DFT results

| crystal | space group | case | method | remark | surface formation energy [J/m2] |
|---|---|---|---|---|---|
| ZnBe3Te4(210) slab | P-43m | - | r²SCAN | - | 0.55 |
| Ni7PdSi8 | P-1 | (001) surface, no spin | r²SCAN | - | 1.82 |
| Ba3FeN3 | P63/m | (10-12) surface | r²SCAN | - | 0.59 |
| Bi3InSn2Se8 | C2/m | (100) surface | r2SCAN+rVV10 | - | 0.37 |
| GaZr4N3(10-10) slab | P6_3/mmc | - | PBEsol | - | 1.85 |
| SmMgIn(20-21) slab | P-62m | - | r²SCAN | - | 1.11 |
| K3Hg8In3 | Immm | (101) surface | r2SCAN+rVV10 | - | 0.48 |
| La4Ir(104) slab | Pbcm | - | PBEsol | - | 0.80 |
| Ba16Ag8Sc7AlO32(211) slab | I4/mmm | - | r²SCAN | - | 1.02 |
| Sr3ZnON2(001) slab | P4/mmm | - | r²SCAN | may be polar | 0.75 |
| CuSi2Sb3 | Cc | (101) surface | r²SCAN | - | 0.59 |
| Mo2RhB2(110) slab | Pnnm | - | r²SCAN | - | 2.90 |
| BaCuSb | P63/mmc | (10-12) surface | r²SCAN | - | 0.63 |
| Mg4Mo2O9(10-1) slab | C2/c | - | r²SCAN | - | 1.07 |
| InAl4Sb5(100) slab | Imm2 | - | r2SCAN+rVV10 | - | 0.71 |
| Zr2Zn3Al(10-14) slab | R-3m | - | r²SCAN | - | 1.80 |